A substitutional Au impurity at the Ni site (6-fold site) in lanthanum nickel oxide (La₂Ni₂O₅) (space group C2/c) (1 in 8) was studied in DFT-PBEsol (remark: doubtful: the moment doesn't fit the electron count, so bands are partly filled on this k-mesh), where its density of states within about 0.4 eV of the Fermi level equals 0.256 states/eV per atom, its spin polarisation near the Fermi level equals -27.32 %, its net spin moment of the cell equals 4.727 μB and its largest spin moment on one atom equals 1.169 μB.
Within DFT-r2SCAN, Y₂PtPd₃In₂ intermetallic (space group P3m1) is found to have a density of states within about 0.4 eV of the Fermi level of 0.521 states/eV per atom.